First-principles data

HSE06 + SOC gives the AlGaN (93.75% Al)/GaN heterojunction on a (10−10) Al0.6875Ga0.3125N substrate (remark: this method failed a lab check: barrier for holes) a valence band offset of Al0.9375Ga0.0625N with respect to GaN of -0.867 eV.

HSE06 + SOC predicts that Al0.3125Ga0.6875As0.6875P0.3125/In0.5Al0.5As0.25P0.75 on In0.5Al0.5As0.25P0.75(001) has a valence band offset of Al0.3125Ga0.6875As0.6875P0.3125 with respect to In0.5Al0.5As0.25P0.75 of 0.436 eV, a computed band gap of Al0.3125Ga0.6875As0.6875P0.3125 of 1.70 eV and a computed band gap of In0.5Al0.5As0.25P0.75 of 2.10 eV.

HSE06 + SOC predicts that the AlN/AlGaN (93.75% Al) heterojunction on a (10−10) AlN substrate (remark: this method failed a lab check: barrier for holes) has a valence band offset of AlN with respect to Al0.9375Ga0.0625N of -0.0503 eV.

a dielectric-dependent hybrid + SOC gives the PbZr0.25Ti0.75O3/SrHf0.75Ti0.25O3 heterojunction on a (001) SrHf0.75Ti0.25O3 substrate a valence band offset of PbZr0.25Ti0.75O3 with respect to SrHf0.75Ti0.25O3 of 1.24 eV, a computed band gap of PbZr0.25Ti0.75O3 of 2.48 eV and a computed band gap of SrHf0.75Ti0.25O3 of 4.86 eV.

HSE06 + SOC predicts that the ZnS0.3125Se0.1875Te0.5/GaAs heterojunction on a (110) In0.3125Ga0.6875As substrate has a valence band offset of ZnS0.3125Se0.1875Te0.5 with respect to GaAs of -0.551 eV, a computed band gap of ZnS0.3125Se0.1875Te0.5 of 2.06 eV and a computed band gap of GaAs of 0.852 eV.

a dielectric-dependent hybrid + SOC gives the LaScO3/SrHfO3 heterojunction on a (001) KTaO3 substrate a valence band offset of LaScO3 with respect to SrHfO3 of 0.489 eV, a computed band gap of LaScO3 of 6.20 eV and a computed band gap of SrHfO3 of 6.31 eV.

a dielectric-dependent hybrid + SOC gives the β-(Al0.625Ga0.375)2O3/β-(Al0.375Ga0.625)2O3 heterojunction on a (010) β-Ga2O3 substrate (remark: this method failed a lab check: barrier for holes) a valence band offset of β-(Al0.625Ga0.375)2O3 with respect to β-(Al0.375Ga0.625)2O3 of -0.0687 eV.

HSE06 + SOC predicts that the Si0.09375Ge0.8125Sn0.09375/GaAs heterojunction on a (110) GaAs substrate has a valence band offset of Si0.09375Ge0.8125Sn0.09375 with respect to GaAs of 0.703 eV, a computed band gap of Si0.09375Ge0.8125Sn0.09375 of 0.507 eV and a computed band gap of GaAs of 1.30 eV.